Computed values

At the TASK level, As on Ga's site with added H near the interface of Al2O3 on cation-terminated In0.5Ga0.5As(001) (0.6 Å deep in In₀.₅Ga₀.₅As, from interface 1 at its cation-terminated top (001) face bordering Al₂O₃) (remark: one site in one model; one charge is only metastable; the passivant doesn't stay bonded at the defect; includes a wider rearrangement of the stack; the same calculation in HSE06 missed its lab check) shows a transition level above valence band of In0.5Ga0.5As (+3/+1) of -0.36 eV and a transition level above valence band of In0.5Ga0.5As (+2/+1) of -0.79 eV.